First-principles data

Crystal  Symmetry  Method  Shear modulus (Hill average) [GPa]  Young's modulus (Hill average) [GPa]  Highest zone-centre vibration of the computed cell [cm⁻¹]  Energy of mixing from SrCaGe and SrCaSi in the P4/nmm structure [meV/atom]  Poisson's ratio (Hill average)  Longitudinal speed of sound in a polycrystal [km/s]
Sr2Ca2SiGe  Imma, orthorhombic  PBEsol  20.07  50.28  250.2  0.162  0.253  4.327